Simulation summary

r2SCAN+rVV10 predicts that the Li-Sr-Ag compound LiSr$_{4}$Ag$_{3}$ (Pmm2, orthorhombic) has a shear elastic modulus of 12 GPa and an elastic modulus (E) of 32 GPa.